- bare (100)-oriented copper surface, O atom (bonded to N) of intact adsorbed NO, coverage 0.99 per nm²: RPBE ΔSCF on r2SCAN+rVV10 geometries core-level O 1s binding energy (from the Fermi level, calibrated to one measured line) 530.13 eV
- initially unpassivated aluminum (100) surface with nitrogen adsorbed to an areal density of 9.4 atoms/nm², reaction N(g) → N(surface), 1.27 nm² cell: r2SCAN+rVV10 (remark: this method missed its lab check; a rebuilt layer, which a real surface needn't reach) mean reaction energy (from zero up to this coverage) -6.89 eV
- the reaction TiBr4* + SiI3* → TiBr3* + SiBrI3* on Si/Ti-terminated C54-TiSi2(131) (axes a < b < c): optB88-vdW//rev-vdW-DF2 (remark: the same calculation in rev-vdW-DF2 missed its lab check; a reactant or product has no intact minimum; further bonds break past the saddle) activation barrier from the separately adsorbed reactants 0.94 eV
- surface-hydroxylated m-ZrO2(-111) (4.5 OH_br/nm²), O atom (bonded to H and O; donating an H bond to O) of intact adsorbed H2O2, coverage 0.75 per nm²: PBEsol ΔSCF on r2SCAN+rVV10 geometries (remark: its lab check passed, but had no case like this; at best metastable, as a reacted form is lower; a bond of the surface opens; less sure, as electrons probably drifted into a level that the hole pulls down) core-level O 1s binding energy (from the vacuum level of the adsorbate-free surface, calibrated to one measured line) 537.74 eV, core-level O 1s binding-energy shift (relative to the substrate's own line) 2.91 eV